* HfO3Sn [R3m]: r2SCAN (remark: without LO-TO splitting) highest optical phonon frequency at Γ 602 cm^-1
* Be4CdSe6Zn [P1]: PBEsol mh* (harmonic average over directions) 0.352 m₀, modulus of rigidity (Hill average) 38.40 GPa, Hill Young's modulus EH 97.56 GPa, frequency of the highest optical mode at Γ in the computed cell 523.5 cm^-1, mixing enthalpy with respect to Cc Be2ZnSe3 and Cc Be2CdSe3 4.776 meV/atom, Hill-averaged Poisson ratio 0.270
* Ba2SrAl2As4 [C2/m], on the lattice of Ba2CaAl2As4: HSE03 calculated bandgap energy 0.57 eV
* Ba3SSe3Sr [Pmmm]: r2SCAN ΔHf -2.39 eV per atom
* Rh5Sn3 [Cmmm]: HISS electronic density of states near the Fermi level (within about 0.2 eV) 0.349 states/eV per atom
* Fe4RuTa [F-43m]: PBEsol C44 146.9 GPa, largest on-site spin moment 1.479 μ_B, Hill-averaged Poisson ratio 0.277, longitudinal sound speed in the polycrystalline material 5.928 km/s, vt (polycrystal) 3.294 km/s, Debye temperature from elastic wave velocities 477.4 K
* Ta6C5 [C2/m], +2% biaxial strain in the (001) plane: LDA average volume per atom 12.0 Å³/atom
* InAl2NP2 [P3m1], at 8 GPa: LDA (remark: doubtful: the gap is so narrow that the bands may be crossed or inverted) calculated bandgap energy 0.11 eV
* C2N2S2Zn [C2/m]: r2SCAN+rVV10 average volume per atom 16.8 Å³/atom
* PtS3Se5Ti3 [P3m1]: r2SCAN+rVV10 ΔHf -1.17 eV per atom
* F6HgNa3 [R3], at 16 GPa: r2SCAN (remark: doubtful: the average over energy may be far from the value at the Fermi level itself, and can even change the other way) electronic density of states near the Fermi level (within about 0.2 eV) 0.904 states/eV per atom
* Li2HfCl6 [P-31m]: LDA lowest optical phonon frequency at Γ (imaginary shown as negative) 90.62 cm^-1
* Rh3Sn [I4/mmm]: rev-vdW-DF2 (remark: doubtful: it includes the strain energy of another functional's geometry) ΔHf -0.08 eV per atom
* Al3Nb2Ni [R-3m]: PBEsol electronic density of states near the Fermi level (within about 0.4 eV) 0.616 states/eV per atom, frequency of the highest optical mode at Γ in the computed cell 537.9 cm^-1
* F6NaRbZr [P312]: PBEsol static relative permittivity 5.3
* ZrW2N3 [R32]: optB88-vdW (remark: doubtful: it includes the strain energy of another functional's geometry) ΔHf -0.87 eV per atom